Q: What does r2SCAN+rVV10 give for C12H23N2P (Cmc21)?
A: The first-order pressure coefficient of the electronic gap is -32.8 meV/GPa, the calculated change in band gap per unit volumetric strain is 0.34 eV, the calculated a_V (lowest direct gap) is 0.34 eV and the hydrostatic bulk modulus is 10.4 GPa.

Task: estimate the r2SCAN+rVV10 result for Tl2Se3 (thallium(III) selenide) (C2/c).
Answer: K/μ 3.46, speed of sound (longitudinal) 2.25 km/s, v_t 1.03 km/s, Debye velocity 1.16 km/s, Debye temperature T_D 114 K and theoretical minimum κ_L 0.26 W/m-K

Task: estimate the r2SCAN shifted to the HSE06 gap result for NaH3Se2O6 (sodium trihydrogen selenite) (P21/c).
Answer: long-wavelength limit of the optical refractive index n_∞ 1.72, electronic part of the relative permittivity (ε_el) 2.96, real refractive index (589 nm) 1.75, long-wavelength birefringence 0.123, Δn(589 nm) 0.132 and Abbe number V_d 41

Q: What does r2SCAN+rVV10 give for Y6ZnBi2 (P-62m)?
A: The mean Y Bader volume is 21.7 Å³, the mean Zn Bader volume is 36.8 Å³ and the mean Bi Bader volume is 45.0 Å³.